Task: estimate the r2SCAN + Boltzmann transport with a constant mean free path result for Y2C3 (I-43d) (r2SCAN structure) (remark: this method missed its lab check; the bands' parts of the mean Hall coefficient nearly cancel, so unequal scattering could change even its sign).
Answer: ordinary R_H at 295 K (low-field limit, negative if electron-like) 12.1 ×10⁻¹⁰ m³/C

Task: estimate the LAK + Boltzmann transport with a constant relaxation time result for Ta₅B₆ (Cmmm, no. 65) (at the r2SCAN equilibrium geometry, lattice constants ordered a < c < b) (remark: the same calculation in r2SCAN missed its lab check on Hall coefficients for a constant mean free path).
Answer: normal Hall coefficient at 295 K (low field along a, negative for n-type conduction) -6.37 ×10⁻¹⁰ m³/C, ordinary Hall coefficient R_0 at 295 K in a weak field parallel to b (negative for electron-like carriers) -2.80 ×10⁻¹⁰ m³/C, ordinary weak-field Hall coefficient at 295 K with the field along the c axis (negative for electron-like carriers) -1.16 ×10⁻¹⁰ m³/C and 295 K ordinary Hall coeff. (low field, avg. over directions, − for electrons, + for holes) -3.44 ×10⁻¹⁰ m³/C

Q: What does r2SCAN + spin-orbit coupling + Boltzmann transport with a constant relaxation time give for Pt5Bi8I3 (C2/m) (r2SCAN structure, axes b < c < a) (remark: the same calculation in r2SCAN missed its lab check on Hall coefficients for a constant mean free path; without dispersion, so weakly bound layers or chains may lie too far apart; so anisotropic that a polycrystal's value can lie far from the mean)?
A: The 295 K ordinary Hall coeff. (low field, avg. over directions, − for electrons, + for holes) is -0.369 ×10⁻¹⁰ m³/C.

Task: estimate the r2SCAN + Boltzmann transport with a constant relaxation time result for tr6-CaSi₂ (at the r2SCAN equilibrium geometry) (remark: this method missed its lab check on Hall coefficients for a constant mean free path; so anisotropic that a polycrystal's value can lie far from the mean).
Answer: normal Hall coefficient at 295 K (low field along a, negative for n-type conduction) 11.3 ×10⁻¹⁰ m³/C, ordinary weak-field Hall coefficient at 295 K with the field along the c axis (negative for electron-like carriers) -10.3 ×10⁻¹⁰ m³/C and 295 K ordinary Hall coeff. (low field, avg. over directions, − for electrons, + for holes) 4.11 ×10⁻¹⁰ m³/C

Task: estimate the PBEsol + Boltzmann transport with a constant relaxation time result for Pd₅HgP (P4/mmm, no. 123) (at the r2SCAN equilibrium geometry) (remark: the same calculation in r2SCAN missed its lab check on Hall coefficients for a constant mean free path; the mean Hall coefficient's sign depends on the scattering that is assumed).
Answer: normal Hall coefficient at 295 K (low field along a, negative for n-type conduction) 0.136 ×10⁻¹⁰ m³/C, ordinary weak-field Hall coefficient at 295 K with the field along the c axis (negative for electron-like carriers) -1.85 ×10⁻¹⁰ m³/C and 295 K ordinary Hall coeff. (low field, avg. over directions, − for electrons, + for holes) -0.527 ×10⁻¹⁰ m³/C

Task: estimate the PBEsol + Boltzmann transport with a constant mean free path result for BaPdSi (P213) (r2SCAN structure) (remark: the same calculation in r2SCAN missed its lab check).
Answer: ordinary R_H at 295 K (low-field limit, negative if electron-like) 15.4 ×10⁻¹⁰ m³/C

Task: estimate the LAK + Boltzmann transport with a constant mean free path result for face-centered cubic Rh (at the r2SCAN equilibrium geometry) (remark: the same calculation in r2SCAN missed its lab check).
Answer: ordinary R_H at 295 K (low-field limit, negative if electron-like) 0.015 ×10⁻¹⁰ m³/C

Q: What does r2SCAN + spin-orbit coupling + Boltzmann transport with a constant mean free path give for BaPtP (P2₁3, no. 198) (at the r2SCAN equilibrium geometry) (remark: the same calculation in r2SCAN missed its lab check; the mean Hall coefficient's sign depends on the scattering that is assumed)?
A: The ordinary R_H at 295 K (low-field limit, negative if electron-like) is 16.6 ×10⁻¹⁰ m³/C.

Task: estimate the LAK + Boltzmann transport with a constant relaxation time result for KAu4Sn2 (I-4c2) (r2SCAN structure) (remark: the same calculation in r2SCAN missed its lab check on Hall coefficients for a constant mean free path).
Answer: normal Hall coefficient at 295 K (low field along a, negative for n-type conduction) -3.63 ×10⁻¹⁰ m³/C, ordinary weak-field Hall coefficient at 295 K with the field along the c axis (negative for electron-like carriers) 11.3 ×10⁻¹⁰ m³/C and 295 K ordinary Hall coeff. (low field, avg. over directions, − for electrons, + for holes) 1.34 ×10⁻¹⁰ m³/C

Task: estimate the r2SCAN + spin-orbit coupling + Boltzmann transport with a constant mean free path result for skutterudite LaPt₄Ge₁₂ (at the r2SCAN equilibrium geometry) (remark: the same calculation in r2SCAN missed its lab check).
Answer: ordinary R_H at 295 K (low-field limit, negative if electron-like) 2.73 ×10⁻¹⁰ m³/C

Task: estimate the HSE06 + Boltzmann transport with a constant relaxation time result for ZrMoSi (Pnma, no. 62) (DFT-r2SCAN optimised structure, b_0 < a_0 < c_0) (remark: the same calculation in r2SCAN missed its lab check on Hall coefficients for a constant mean free path; a component's sign depends on the scattering that is assumed).
Answer: normal Hall coefficient at 295 K (low field along a, negative for n-type conduction) 0.047 ×10⁻¹⁰ m³/C, ordinary Hall coefficient R_0 at 295 K in a weak field parallel to b (negative for electron-like carriers) -7.88 ×10⁻¹⁰ m³/C, ordinary weak-field Hall coefficient at 295 K with the field along the c axis (negative for electron-like carriers) 4.20 ×10⁻¹⁰ m³/C and 295 K ordinary Hall coeff. (low field, avg. over directions, − for electrons, + for holes) -1.21 ×10⁻¹⁰ m³/C

Task: estimate the LAK + Boltzmann transport with a constant relaxation time result for Lu₄Ni₁₃C₄ (Cmmm, no. 65) (DFT-r2SCAN optimised structure, c_0 < a_0 < b_0) (remark: the same calculation in r2SCAN missed its lab check on Hall coefficients for a constant mean free path; a component's sign depends on the scattering that is assumed).
Answer: normal Hall coefficient at 295 K (low field along a, negative for n-type conduction) 3.19 ×10⁻¹⁰ m³/C, ordinary Hall coefficient R_0 at 295 K in a weak field parallel to b (negative for electron-like carriers) 10.5 ×10⁻¹⁰ m³/C, ordinary weak-field Hall coefficient at 295 K with the field along the c axis (negative for electron-like carriers) 1.19 ×10⁻¹⁰ m³/C and 295 K ordinary Hall coeff. (low field, avg. over directions, − for electrons, + for holes) 4.96 ×10⁻¹⁰ m³/C

Task: estimate the PBEsol + Boltzmann transport with a constant relaxation time result for CsCl-type LiHg (Pm3̄m, no. 221) (at the r2SCAN equilibrium geometry) (remark: the same calculation in r2SCAN missed its lab check on Hall coefficients for a constant mean free path).
Answer: ordinary R_H at 295 K (low-field limit, negative if electron-like) -0.908 ×10⁻¹⁰ m³/C

Q: What does r2SCAN + Boltzmann transport with a constant relaxation time give for SrPt2As2 (P4/nmm) (r2SCAN structure) (remark: this method missed its lab check on Hall coefficients for a constant mean free path; so anisotropic that a polycrystal's value can lie far from the mean)?
A: The normal Hall coefficient at 295 K (low field along a, negative for n-type conduction) is 6.90 ×10⁻¹⁰ m³/C, the ordinary weak-field Hall coefficient at 295 K with the field along the c axis (negative for electron-like carriers) is -2.43 ×10⁻¹⁰ m³/C and the 295 K ordinary Hall coeff. (low field, avg. over directions, − for electrons, + for holes) is 3.79 ×10⁻¹⁰ m³/C.

Task: estimate the r2SCAN + Boltzmann transport with a constant mean free path result for ZrCuGe (Pnma) (r2SCAN structure, axes b < a < c) (remark: this method missed its lab check).
Answer: normal Hall coefficient at 295 K (low field along a, negative for n-type conduction) 3.46 ×10⁻¹⁰ m³/C, ordinary Hall coefficient R_0 at 295 K in a weak field parallel to b (negative for electron-like carriers) 3.42 ×10⁻¹⁰ m³/C, ordinary weak-field Hall coefficient at 295 K with the field along the c axis (negative for electron-like carriers) 1.01 ×10⁻¹⁰ m³/C and 295 K ordinary Hall coeff. (low field, avg. over directions, − for electrons, + for holes) 2.63 ×10⁻¹⁰ m³/C

Q: What does LAK + Boltzmann transport with a constant relaxation time give for La3Os (Pnma) (r2SCAN structure, axes c < a < b) (remark: the same calculation in r2SCAN missed its lab check on Hall coefficients for a constant mean free path)?
A: The normal Hall coefficient at 295 K (low field along a, negative for n-type conduction) is 0.410 ×10⁻¹⁰ m³/C, the ordinary Hall coefficient R_0 at 295 K in a weak field parallel to b (negative for electron-like carriers) is 2.28 ×10⁻¹⁰ m³/C, the ordinary weak-field Hall coefficient at 295 K with the field along the c axis (negative for electron-like carriers) is -19.3 ×10⁻¹⁰ m³/C and the 295 K ordinary Hall coeff. (low field, avg. over directions, − for electrons, + for holes) is -5.54 ×10⁻¹⁰ m³/C.